Computed values

HSE06 run on rhombohedral lanthanum aluminate, Mn_Al defect, lowest-energy configuration for each charge state (remark: not checked against measurements) finished: (+1/0) CTL above the VBM = 2.59 eV